First-principles data

transition-state theory on PBE0-D3(BJ) on r2SCAN+rVV10 geometries predicts that one Ar atom in amorphous SiCN:H with a hydrogen content of 21 at.% (simulation cell Si₄₆N₃₂C₂₆H₂₈) (remark: not checked against measurements; the glass is a bond-switching model; uncertain by an order of magnitude or more; a real film may be far more permeable) has a log10 of the permeability in mol/(m s Pa) (dilute gas, 25 °C, median over 5 cells) of -57.2, a log10 of the permeability in mol/(m s Pa) (dilute gas, 200 °C, median over 5 cells) of -41.4 and a log10 of the permeability in mol/(m s Pa) (dilute gas, 400 °C, median over 5 cells) of -33.3.
optB88-vdW//rev-vdW-DF2 predicts that Ir(acac)(CO)2 adsorbed on Ir(111) precovered with 6.2 CH3 per nm² (1.61 nm² cell, acac: acetylacetonate) (remark: the same calculation in rev-vdW-DF2 missed its lab check on clean surfaces) has an adsorption energy (negative if bound) of -1.68 eV and a change in adsorption energy from the clean surface (positive if weaker) of 1.31 eV.
PBEsol on rescaled r2SCAN geometries predicts that a free-standing [100] NW (diameter 1.06 nm) of molybdenum disilicide [I4/mmm, No. 139] (21 atoms per unit cell, composition Mo₇Si₁₄) (remark: functionals differ widely on its moments; its moments gain little, and may vanish with more k-points) has a largest atomic magnetic moment of 0.00 μB.
scalar-relativistic PBE0 gives an isolated neutral Fe–Cs atom pair (lowest potential curve found, separated-atom asymptote set to zero) (remark: not checked against measurements) an interaction energy (0.3 Å apart) of 8772.8 eV, an interaction energy (0.35 Å apart) of 5917.3 eV, an interaction energy (0.4 Å apart) of 4149.9 eV, an interaction energy (0.45 Å apart) of 2964.8 eV, an interaction energy (0.5 Å apart) of 2116.1 eV and an interaction energy (0.6 Å apart) of 1141.1 eV.
B3LYP-D4/C-PCM predicts that the intermediate in the aqueous cleavage of the Si-F bond of Si(OH)3-F by OH⁻ (3 further explicit waters, etchant at 1 mol/L, associative path; at this point: adduct) has a Si-F distance (bond to the leaving group) of 1.770 Å.
PBEsol on r2SCAN geometries gives the antiphase boundary on (112) in NiAl [Pm-3m] (with a shift of 1/2[11-1]) (remark: the same calculation in r2SCAN missed its lab check) a fault energy of 799 mJ/m².
rev-vdW-DF2 gives Al(C₂H₅)I adsorbate on Al-terminated γ-TiAl (110) (remark: some starts fell apart, so it may be short-lived) a net Bader charge on the adsorbate of -0.57 e, a work function change on adsorption (one adsorbate per 1.37 nm²) of 0.19 eV and a highest harmonic wavenumber of the adsorbate of 2982 cm-1.
r2SCAN-D4//ωB97X-D3(BJ) gives the reactant complex of the gas-phase protolysis Ni(tmeda)Cl2 + HCOOH → Ni(tmeda)(HCOO)Cl + HCl (triplet; tmeda: tetramethylethylenediamine) (remark: not checked against measurements) an enthalpy at 298 K relative to the separated reactants of -64.7 kJ/mol.
ωB97M-V//ωB97X-D3(BJ) gives gaseous GeFI2 (name: fluorodiiodogermyl radical) (remark: not checked against measurements; probably a little low, as the bonds to iodine come out too short) a vertical electron affinity of 2.99 eV and an anion vertical detachment energy of 4.09 eV.
DFT-r2SCAN gives 3C-SiC (F-43m) containing 1.5×10²¹ cm⁻³ of substitutional As_C (3.12% of the C sublattice) (regularly spaced neutral dopants, constrained to the pristine r2SCAN cell, no SO coupling) (remark: the same calculation in HSE06 missed its lab check) a calculated change in the band gap (undoped host with as many electrons in jellium) of -0.013 eV, an optical effective mass (undoped host with as many electrons in jellium) of 0.371 m_e and a unscreened plasma energy (undoped host with as many electrons in jellium) of 2.37 eV.
DFT-r2SCAN gives a Ga atom (bonded to 4 O; 3.37 Å from the defect) (the lower in shift of 2 such) at interstitial H (charge -1; as a hydroxyl; nearest metals Ga at 2.5 Å, Ga at 2.5 Å, Zn at 2.6 Å, Zn at 3.0 Å and In at 3.3 Å) in amorphous InGaZnO4 (remark: not checked against measurements; a learned potential made the glass; it may ionize in a larger cell; metals trap two of the electrons, and in HSE06 such forms are almost never as stable as charge +1; includes a lasting rearrangement of the glass; without the cell's charged background, about 0.2 eV higher per unit of positive charge; with the core hole its sign may differ) an initial-state Ga 1s binding-energy shift (relative to its element's mean in the defect-free film) of -0.35 eV and an initial-state Ga 1s binding-energy shift (relative to the same atom without the defect) of -0.41 eV.
rev-vdW-DF2 gives F adatom layer on the Si-terminated (111) face of C54-type TiSi₂ (simulation cell of 1.36 nm² in the surface plane) (remark: not checked against measurements; the surface itself rearranges; at best metastable in rev-vdW-DF2; lies above a mixture of thinner and denser layers in rev-vdW-DF2; may be far too high, as forms that rebuild the surface were set aside) a mean formation energy per adsorbate (13.2 per nm², against F2(g)) of -3.89 eV.
ωB97M-V/SMD//B3LYP-D4 with no outer waters predicts that the aqueous conversion of [Ga(C2H7NO)(H2O)4]³⁺ (octahedral, singlet, ligand bound by 1 alcohol OH and 1 amine N, protonated at coordinated alcohol O) to [Ga(C2H7NO)(H2O)5]³⁺ (octahedral, singlet, ligand bound by 1 amine N, protonated at alcohol O) (balanced by liquid water; ligand, in any protonation state: ethanolamine) (remark: not checked against measurements) has a standard Gibbs energy change at 25 °C of 14.7 kJ/mol.
r2SCAN+rVV10 on rev-vdW-DF2 geometries gives an ordered monolayer of the thiol C8H18S (R-SH → RS* + H*, R = octyl, H* on a surface anion) on clean (0001) facet of α-phase Al₂O₃ (1-molecule cell, 5.11 molecules/nm²) (remark: this kind of calculation missed its lab check; such changes were mostly too negative) a change in work function on coating (the step in the vacuum level, with no band bending) of 0.85 eV.
RPBE + harmonic transition-state theory on rescaled rev-vdW-DF2 geometries and vibrations predicts that outward diffusion of B at the ferromagnetic Co(0001) surface (2.1 B atoms/nm², from its most stable site 2.15 to 4.3 Å deep to that up to 2.15 Å deep) (remark: not checked against measurements; a lower route may have been missed) has a log10 of the rate constant in s⁻¹ (200 °C) of -4.0, a log10 of the rate constant in s⁻¹ (300 °C) of -1.0 and a log10 of the rate constant in s⁻¹ (400 °C) of 1.1.
r2SCAN+rVV10 gives a Pca2_1 ZrO₂ (010) slab in vacuum (6 cation layers) (bulk P along [001], HF surface density of 1 per 27 Å² on each of the two faces) (remark: not checked against measurements; sensitive to the arrangement of H) a magnitude of the difference between its faces' vacuum levels of 0.00 eV and a change in ionisation energy from the bare film (from the bulk band edge, mean of both faces) of 0.55 eV.